DFT results

compound	symmetry	case	theory	result
Pd2B	Pnnm	-	MN15-L	D(E) averaged from about 0.2 eV below to about 0.2 eV above EF 0.253 states/eV per atom
ordered GaSb₀.₇₅As₀.₂₅	P3m1, trigonal	-	MS2	D(E) averaged from about 0.2 eV below to about 0.2 eV above EF 0.029 states/eV per atom
WB₂	R3̄m, rhombohedral	-	PBEsol	D(E) averaged from about 0.2 eV below to about 0.2 eV above EF 0.295 states/eV per atom
Mo₃Ta	Immm, orthorhombic	shear strain of +4.5% between the [010] and [001] directions	HSE06	D(E) averaged from about 0.2 eV below to about 0.2 eV above EF 0.370 states/eV per atom; average vF 8.394 10⁵ m/s; E(ε) − E(0) 16.42 meV/atom; shear stress 7.273 GPa
AgRuTiY	P4mm, tetragonal	-	PBEsol	D(E) averaged from about 0.2 eV below to about 0.2 eV above EF 0.903 states/eV per atom; average vF 3.018 10⁵ m/s; arithmetic mean of the Voigt and Reuss shear moduli 42.67 GPa; Young's modulus (Voigt–Reuss–Hill average) 114.5 GPa; elastic tensor component C11 198.2 GPa; elastic tensor component C12 75.08 GPa
Sn₂Cu₂Ba	C2/m, monoclinic	-	LDA	D(E) averaged from about 0.2 eV below to about 0.2 eV above EF 0.472 states/eV per atom
CuRhWNb	Pmm2, orthorhombic	-	HISS	D(E) averaged from about 0.2 eV below to about 0.2 eV above EF 0.468 states/eV per atom; average vF 5.497 10⁵ m/s
ScHfZr2	P4/mmm	-	HSE06	D(E) averaged from about 0.2 eV below to about 0.2 eV above EF 1.227 states/eV per atom; average vF 2.944 10⁵ m/s; arithmetic mean of the Voigt and Reuss shear moduli 39.93 GPa; Young's modulus (Voigt–Reuss–Hill average) 103.2 GPa; elastic tensor component C11 123.7 GPa; elastic tensor component C12 62.10 GPa
Ag	Fm-3m	+1.6% uniaxial strain along [111], other dimensions held	SCC-DFTB (tight binding)	D(E) averaged from about 0.2 eV below to about 0.2 eV above EF 0.342 states/eV per atom; average vF 11.60 10⁵ m/s; E(ε) − E(0) 2.194 meV/atom; axial stress under uniaxial loading (tensile positive) 2.319 GPa
CaZnAgSi2	I-4m2	-	AM05	D(E) averaged from about 0.2 eV below to about 0.2 eV above EF 0.205 states/eV per atom
ZrHf₂S₃Te₃	P3m1, trigonal	-	v2-sregTM	D(E) averaged from about 0.2 eV below to about 0.2 eV above EF 0.260 states/eV per atom
YMg₂Si₂	P4/mmm, tetragonal	(001) biaxial strain, ε = +0.8%	mBEEF	D(E) averaged from about 0.2 eV below to about 0.2 eV above EF 0.286 states/eV per atom; E(ε) − E(0) 1.256 meV/atom; mean in-plane stress σ∥ (positive = tensile) 1.378 GPa